Within HSE, Sc₄Si₃GeO₁₄ (space group R3̄m) (remark: doubtful: it includes the strain energy of another functional's geometry) is found to have an enthalpy of mixing ΔH_mix from the Fd3̄m end members Sc₂Si₂O₇ and Sc₂Ge₂O₇ of 1.620 meV per atom.